Computed values

## orthorhombic LaCu3Ga2 (Cmmm)
phonons alone in r2SCAN, at 300 K results
mean free path of electrons at 300 K in r2SCAN: 7.9 nm

## hexagonal CaZnSi (P63/mmc)
phonons alone in r2SCAN, at 300 K results
mean free path of electrons at 300 K in r2SCAN: 18.0 nm

## PrPd5Cu2 (I4/mmm)
phonons alone in r2SCAN, at 300 K results
mean free path of electrons at 300 K in r2SCAN: 19.0 nm

## trigonal Lu2PBr2 (P-3m1)
phonons alone in r2SCAN, at 300 K results
mean free path of electrons at 300 K in r2SCAN: 10.0 nm